Simulation summary

rigid-ion Morse (force field) run on Sn2GeSiO8 (Pmmm), -0.8% uniaxial strain along [100] finished: strain energy E_s = 0.773 meV atom⁻¹, applied uniaxial stress (σ > 0 for tension) = -2.981 GPa
r2SCAN run on Ga5As4Sb (R3m), +2.4% uniaxial strain along [0001] finished: strain energy E_s = 5.034 meV atom⁻¹, applied uniaxial stress (σ > 0 for tension) = 2.943 GPa